Calculated properties

| Compound | System | Theory | Mean distance to the closest neighbouring atom [Å] | Thickness excluding van der Waals radii [Å] | Mean distance between the titanium site and the 6 closest atoms [Å] |
|---|---|---|---|---|---|
| Pt2Ti2S4Te3Se | two-dimensional crystal, using the Sn2Pt2S4Te3Se cell parameters | GGA-PBEsol | 2.471 | 3.437 | 2.648 |